Calculated properties

Crystal & System & Functional & Remark & Initial-state Bader charge of C (no core hole) [e] & Bader charge of C with the core hole (hole charge included) [e] & Adsorbate Bader electron gain in the core-hole state (overstates charge transfer) & CLS_max − CLS_min for C 1s over like atoms (initial state) [eV] \\
\hline
α-cristobalite SiO2(101) with 4.9 single silanols per nm² & C atom (in C4H12NSi; bonded to 2 H, N and C; one of 2 alike) of the adsorbed product of the step O-H* + SiH2(NEt2)2 → O-SiH2(NEt2)* + HNEt2, coverage 0.61 per nm² & r2SCAN on r2SCAN+rVV10 geometries & the product may have lower forms & 0.43 & -0.75 & 0.08 & 0.24 \\